Cl_O in amorphous In-Ga oxide (In:Ga = 1:2), at an O site originally bonded to Ga at 1.82 Å, In at 2.10 Å, In at 2.21 Å, Fermi level at the conduction band minimum, against ½Cl2 and ½O2 by DD-PBE0 (remark: a learned potential made the glass; not checked against measurements; one site in one model; includes a lasting rearrangement of the glass) → E^f (q = -1) 2.10 eV
CoH(PF3) adsorbed on the Co(0001) surface by optB88-vdW//rev-vdW-DF2 (remark: the same calculation in rev-vdW-DF2 missed its lab check; a ligand is bound by another atom than usual; some starts fell apart, so it may be short-lived) → ΔE_f [Co(s), HF(g), PH3(g), H2(g) reference] -2.30 eV
CH3CH2CH2C adsorbed on the Ir(111) surface by RPBE//rev-vdW-DF2 (remark: the same calculation in rev-vdW-DF2 missed its lab check) → formation energy relative to CH4(g) and H2(g) 2.95 eV
intact O2 molecule in the interstitial space of amorphous In–Ga–Zn oxide (In/Ga/Zn = 5/1/3), at a site beside a void where it rests at charge 0 as a triplet O2 molecule, with O bonded to Zn at 2.40 Å, In at 2.62 Å, and O bonded to no metal, Fermi level at the conduction band minimum, against O2 gas by DFT-r2SCAN (remark: a learned potential made the glass; not checked against measurements, and a related check on crystals missed; without dispersion; one site in one model) → E^f (q = 0) 0.97 eV, E^f (q = -2) 0.72 eV
OH adsorbed on Ni(111) by optB88-vdW//rev-vdW-DF2 (remark: the same calculation in rev-vdW-DF2 missed its lab check) → formation energy relative to H2O(g) and H2(g) -0.42 eV
AlFI3 adsorbed on Al-terminated γ-TiAl(110) by optB88-vdW//rev-vdW-DF2 (remark: the same calculation in rev-vdW-DF2 missed its lab check) → ΔE_f [Al(s), HF(g), HI(g), H2(g) reference] -6.64 eV
Ta((CH3)3CN)(N(CH3)2) adsorbed on Si-terminated TaSi2(10-12) by r2SCAN+rVV10//rev-vdW-DF2 (remark: the same calculation in rev-vdW-DF2 missed its lab check) → ΔE_f [Ta(s), CH4(g), NH3(g), H2(g) reference] 2.37 eV
SiI2N(C(CH3)(NCH(CH3)2))(CH(CH3)2) adsorbed on Ni-terminated δ-Ni2Si(100) (axes b < a < c) by optB88-vdW//rev-vdW-DF2 (remark: the same calculation in rev-vdW-DF2 missed its lab check) → formation energy relative to CH4(g), NH3(g), SiH4(g), HI(g) and H2(g) 1.87 eV
atomic Co adsorbed on Co/Si-terminated CoSi(100) precovered with 6.8 SiCl per nm², 1.17 nm² cell by r2SCAN+rVV10//rev-vdW-DF2 (remark: the same calculation in rev-vdW-DF2 missed its lab check on clean surfaces; the layer has a lower arrangement that the search missed; the slab's lower magnetic state isn't used) → formation energy, Co(s) reference -0.32 eV
NH adsorbed on Ru(0001) precovered with 9.8 NH per nm², 1.02 nm² cell by rev-vdW-DF2 (remark: this method missed its lab check on clean surfaces) → formation energy relative to NH3(g) and H2(g) 0.26 eV, adsorption energy difference from the bare surface (positive if weaker) 1.08 eV
interstitial H in amorphous InGaZnO4, mean over sites, Fermi level at the conduction band minimum, against ½H2 by DFT-r2SCAN (remark: a learned potential made the glass; not checked against measurements) → E^f (q = +1) -0.87 eV, formation energy E_f of the -1 charge state (-1 state restricted to the hydride) 1.23 eV
Mo(CH2CHCHCH) adsorbed on Mo(110) by RPBE//rev-vdW-DF2 (remark: the same calculation in rev-vdW-DF2 missed its lab check) → formation energy with Mo(s), CH4(g) and H2(g) as reference states 4.90 eV